Computed values

[HSE06] 2H-tungsten disulfide (P63/mmc), rhodium dopant on a tungsten site (remark: less sure for a partly filled d or f shell): (0/-1) CTL above the VBM = 0.71 eV, (0/-1) CTL below the CBM = 0.88 eV
[G0W0 from r2SCAN + r2SCAN+rVV10 relaxation energies] 1T-HfS2 (P-3m1), C on S's site (remark: not converged with the cell's size; not checked against measurements): (+2/+1) CTL above the VBM = 0.76 eV
[G0W0 from r2SCAN + r2SCAN relaxation energies] low quartz (silica), carbon interstitial (remark: a lower state may be missing; the host's gap may be too narrow; not converged with the cell's size; not checked against measurements): (+2/0) CTL above the VBM = 3.83 eV, (0/-1) CTL above the VBM = 6.68 eV, (-1/-2) CTL above the VBM = 8.11 eV
[r2SCAN with HSE06 band edges + a hydrogenic model with r2SCAN's band mass] α-germanium, potassium at a substitutional site (remark: an unsure finite-size correction; not converged with the cell's size; spin-orbit coupling matters here, and is left out; this method missed its lab check): (0/-1) CTL above the VBM = 0.01 eV, (0/-1) CTL below the CBM = 0.75 eV
[HSE06] trigonal yttrium oxyfluoride, hydrogen dopant on a fluorine site (remark: the host's gap may be too narrow): (+2/0) CTL above the VBM = 3.22 eV, (+2/0) CTL below the CBM = 3.41 eV
[PBEsol on r2SCAN geometries] an extra Sn atom in organosilicate glass (SiCOH) with CH2 as a quarter of its bridges, mean over cells' lowest sites (remark: not checked against measurements; the glass is a bond-switching model): (+2/+1) CTL above the VBM = 1.41 eV, (+1/0) CTL above the VBM = 1.84 eV
[r2SCAN with HSE06 band edges] wurtzite zinc oxide, vanadium dopant on a zinc site (remark: less sure for a partly filled d or f shell; the host's gap may be too narrow; this method missed its lab check): (+2/+1) CTL above the VBM = 1.61 eV, (+2/+1) CTL below the CBM = 0.93 eV
[DD-RSH-CAM] HfZrO4 (P21), N on O's site, an ordered alloy, on the 2a site with 2 Zr + 1 Hf + 1 O neighbours at a mean 2.21 Å (remark: an unsure finite-size correction; the carriers may be the host's own; a charge may not be stable; this method missed its lab check): (+5/+4) CTL above the VBM = 0.76 eV, (+5/+4) CTL below the CBM = 5.98 eV
[PBEsol on r2SCAN geometries] Ru interstitial in a-SiOCN with 11% H, mean of per-cell minimum-energy sites (remark: not checked against measurements; the glass is a bond-switching model; an electronic state is unsure; this method may prefer other sites; inside a band): (+3/+2) CTL above the VBM = -0.69 eV
[G0W0 from r2SCAN + r2SCAN relaxation energies] cubic diamond (carbon), erbium at a substitutional site (remark: not converged with the cell's size; the host's gap may be too narrow; not checked against measurements; 4f levels left out): (+1/0) CTL above the VBM = 1.37 eV, (0/-1) CTL above the VBM = 2.69 eV
[HSE06] baddeleyite-type hafnia, osmium dopant on a hafnium site, total spin moment of 1 μB in the +3 charge state and 2 μB in the +2 charge state (remark: the host itself traps this carrier about as well): (+3/+2) CTL above the VBM = 0.45 eV, (+3/+2) CTL below the CBM = 5.27 eV
[r2SCAN+rVV10 + SOC] Y_Se in free-standing monolayer 1T-PtSe2 (remark: the same atoms are lower as another defect; such values missed their lab check): (+1/0) CTL above the VBM = 0.13 eV, (+1/0) CTL below the CBM = 1.26 eV, absolute (+1/0) transition level (vacuum level = 0) = -5.62 eV, (0/-1) CTL above the VBM = 0.66 eV, (0/-1) CTL below the CBM = 0.74 eV, absolute (0/-1) transition level (vacuum level = 0) = -5.09 eV
[HSE06] monoclinic B4C (boron carbide) (Cm), zinc interstitial (remark: a lower state may be missing; the host's gap may be too narrow; this method missed its lab check): (+2/0) CTL above the VBM = 2.26 eV, (+2/0) CTL below the CBM = 1.54 eV, (0/-2) CTL above the VBM = 3.12 eV, (0/-2) CTL below the CBM = 0.68 eV
[rev-vdW-DF2] Zr_Mo with an adjacent Se vacancy in freestanding single-layer 2H-MoSe2 (remark: such values missed their lab check): (+1/0) CTL above the VBM = -0.21 eV, (+1/0) CTL below the CBM = 1.70 eV, absolute (+1/0) transition level (vacuum level = 0) = -5.74 eV, (0/-1) CTL above the VBM = 0.50 eV, (0/-1) CTL below the CBM = 1.00 eV, absolute (0/-1) transition level (vacuum level = 0) = -5.04 eV
[HSE06] beta-silicon nitride (P63/m), antimony dopant on a nitrogen site, N site in a shell of 3 Si, mean radius 1.74 Å, charge states +1 and 0 with net moments of 1 μB and 0 μB respectively (remark: it has rearranged away from the named sites; one charge is never the lowest (negative U)): (+1/0) CTL above the VBM = 1.80 eV, (+1/0) CTL below the CBM = 3.96 eV
[HISS] monoclinic InGaZnO4 (IGZO) (P2/m), silver dopant on a gallium site, ordered-cation model, N↑ − N↓ equivalent to 1 μB at q = +1 and 0 μB at q = 0 (remark: this method missed its lab check): (+1/0) CTL above the VBM = 0.79 eV, (+1/0) CTL below the CBM = 3.26 eV
[r2SCAN with HSE06 band edges] cubic STO (Pm-3m), indium dopant on a strontium site (remark: the host's gap is unsure; this method missed its lab check): (+1/-1) CTL above the VBM = 2.89 eV, (+1/-1) CTL below the CBM = 0.44 eV
[PBEsol on r2SCAN geometries] interstitial Cu in a-SiCN:H with 21 at.% H, mean of per-cell minimum-energy sites (remark: not checked against measurements; the glass is a bond-switching model; the guest binds to a flaw of the glass in some cells; charge or spin leaves the guest in some cells): (0/-1) CTL above the VBM = 1.38 eV
[r2SCAN] wurtzite GaN (P63mc), Ge on N's site, net spin 1 μB at charge +4 and 2 μB at charge +3, in a metastable form at charge +4 (remark: it has rearranged away from the named sites; one charge is never the lowest (negative U); the same atoms are lower as another defect; the spin is unsure; one charge would lose its carrier to a band; this method missed its lab check): (+4/+3) CTL above the VBM = -0.34 eV, (+4/+3) CTL below the CBM = 2.71 eV
[r2SCAN with HSE06 band edges] cubic CaF2 (calcium fluoride) (Fm-3m), titanium interstitial (remark: a lower state may be missing; the guest may have taken a host atom's site; less sure for a partly filled d or f shell; an unsure finite-size correction; the host's gap may be too narrow): (+4/+3) CTL above the VBM = 3.03 eV, (+4/+3) CTL below the CBM = 6.41 eV, (+3/+2) CTL above the VBM = 3.73 eV, (+3/+2) CTL below the CBM = 5.71 eV
[r2SCAN] 4H-silicon carbide, iron interstitial, μ_tot(q = +1) = 3 μB, μ_tot(q = 0) = 2 μB, q = +1 in a metastable atomic configuration (remark: this method missed its lab check): (+1/0) CTL above the VBM = 1.05 eV, (+1/0) CTL below the CBM = 1.55 eV
[HSE06] diamond cubic silicon (Fd-3m), carbon at a substitutional site next to the copper interstitial, total spin moment of 0 μB in the +1 charge state and 1 μB in the 0 charge state (remark: one charge is never the lowest (negative U); the pair isn't bound at some charges): (+1/0) CTL above the VBM = 1.01 eV, (+1/0) CTL below the CBM = 0.13 eV
[dielectric-dependent range-separated hybrid r2SCAN] Pt on Te's site in free-standing monolayer 2H-MoTe2 (remark: the defect holds the carrier little better than the perfect sheet does; such values missed their lab check): (-1/-2) CTL above the VBM = 2.09 eV, (-1/-2) CTL below the CBM = -0.19 eV, absolute (-1/-2) transition level (vacuum level = 0) = -3.31 eV
[r2SCAN with HSE06 band edges] m-zirconium dioxide, nitrogen interstitial (remark: a lower state may be missing; the guest may have taken a host atom's site; the host's gap may be too narrow): (-1/-3) CTL above the VBM = 3.62 eV, (-1/-3) CTL below the CBM = 1.59 eV
[r2SCAN+rVV10 + SOC] Nb on Mo's site beside an adatom of H in free-standing monolayer 2H-MoS2 (remark: the same atoms are lower as another defect; such values missed their lab check): (0/-1) CTL above the VBM = 1.96 eV, (0/-1) CTL below the CBM = -0.23 eV, absolute (0/-1) transition level (vacuum level = 0) = -4.17 eV
[DD-PBE0 on r2SCAN geometries] an extra Co atom in porous organosilicate glass (SiCOH) with two methyl groups to three Si, mean over cells' lowest sites (remark: not checked against measurements; the glass is a bond-switching model; this method may prefer other sites): (+1/0) CTL above the VBM = 6.65 eV, (0/-1) CTL above the VBM = 8.21 eV
[HSE06] orthorhombic Si2ON2 (disilicon dinitride oxide) (Cmc21), platinum interstitial (remark: a lower state may be missing; spin-orbit coupling matters here, and is left out; less sure for a partly filled d or f shell; a charge may not be stable; the carriers may be the host's own; the host's gap may be too narrow; this method missed its lab check): (-2/-4) CTL above the VBM = 6.48 eV, (-2/-4) CTL below the CBM = 0.11 eV
[DD-RSH-CAM] rutile tin dioxide (P42/mnm), platinum interstitial (remark: a lower state may be missing; spin-orbit coupling matters here, and is left out; less sure for a partly filled d or f shell; a charge may not be stable; the host's gap may be too wide; this method missed its lab check): (+4/+3) CTL above the VBM = 2.41 eV, (+4/+3) CTL below the CBM = 1.73 eV, (+3/+2) CTL above the VBM = 2.54 eV, (+3/+2) CTL below the CBM = 1.60 eV
[dielectric-dependent range-separated hybrid r2SCAN] Ni_Pd in a penta-PdS2 single layer without substrate (remark: such values missed their lab check): (0/-1) CTL above the VBM = 2.65 eV, (0/-1) CTL below the CBM = 0.11 eV, absolute (0/-1) transition level (vacuum level = 0) = -3.88 eV
[HSE06] sapphire (aluminum oxide), zirconium dopant on an aluminum site, minimum-energy configuration at every charge state (remark: not checked against measurements): (+1/0) CTL above the VBM = 6.15 eV, pressure coefficient of ε(+1/0) − E_V = 10 meV/GPa, pressure dependence of the (+1/0) level depth below E_C, d(E_C − E_T)/dP = 41 meV/GPa
[r2SCAN+rVV10 + SOC] W_Hf in free-standing monolayer 1T-HfSe2 (remark: such values missed their lab check): (0/-1) CTL above the VBM = 0.31 eV, (0/-1) CTL below the CBM = 0.47 eV, absolute (0/-1) transition level (vacuum level = 0) = -5.41 eV
[DD-RSH-CAM] α-TeO2 (P41212), H on O's site (remark: the host's gap may be too wide; this method missed its lab check): (+1/-1) CTL above the VBM = 3.21 eV, (+1/-1) CTL below the CBM = 1.72 eV